- ZrWMo(011) (Imma): r2SCAN workfunction 3.03 eV
- Ti16N17(530) (I4/m): r2SCAN+rVV10 workfunction 2.98 eV
- Co5Si(102) (Pmmn): r2SCAN workfunction 4.96 eV
- ScNi4Si(221) (Cmmm), nonmagnetic calculation: PBEsol workfunction 4.27 eV
- ZrGaAl2(111) (P4/mmm): PBEsol workfunction 4.37 eV
- Ni2PtGa3(001) (Cmmm), nonmagnetic calculation: r2SCAN workfunction 4.50 eV
- ReCoB4 (Pmma), (001) surface, no spin: PBEsol workfunction 4.96 eV
- Sc2Si3(131) (Cmcm): r2SCAN workfunction 4.21 eV